Y₆Pt₂Al (Immm) by r²SCAN => E_form -0.76 eV atom⁻¹
Ca₂La₂RhPt₂ (C2/m) by r²SCAN => E_form -0.86 eV atom⁻¹
TlGeBr3 (Pnma) by r²SCAN+rVV10 => E_form -0.74 eV atom⁻¹
Ti₆Rh₅Cu (Immm) by r²SCAN => E_form -0.67 eV atom⁻¹
YMgAl4 (P-3m1) by r²SCAN => E_form -0.29 eV atom⁻¹
Y₂Au₃Ga₄Al (P4̄m2) by r²SCAN => E_form -0.67 eV atom⁻¹
CaY₂PtO₆ (P2₁/c) by r²SCAN => E_form -2.78 eV atom⁻¹
Ti₂Pt₂Cu₂ZnAl (P4̄m2) by r²SCAN => E_form -0.67 eV atom⁻¹